## bare tetragonal SrTiO3(001), SrO-ended, ordered monolayer of the alcohol C8H18O (R-OH → RO* + H*, R = octyl, H* on a surface anion), 4.95 molecules per nm², 3 per cell
optB88-vdW on rev-vdW-DF2 geometries results
remark: not checked against measurements
monolayer formation energy per molecule from the uncoated substrate and the vapor (negative values favorable): -2.16 eV